{"compound": "amorphous InGaZnO4", "system": "reaction Zn-O + HBr → Zn-Br + H-O of one molecule with one Zn-O bond, at one 2.01 Å bond picked as typical, with the attacked Zn bonded to 4 O, and the leaving O to 2 Zn and 2 In at angles of 107°, 118° and 127° to the bond, in the product", "method": "r²SCAN+rVV10", "remark": "a learned potential made the glass; other bonds change too; the molecule falls apart with no barrier", "separation between the Zn under attack and the departing O [Å]": 2.87, "separation between the Zn under attack and the incoming molecule's Br [Å]": 2.86, "distance between the Br of the molecule and the transferred H [Å]": 2.12, "O(leaving)–H(transferred) distance [Å]": 0.97}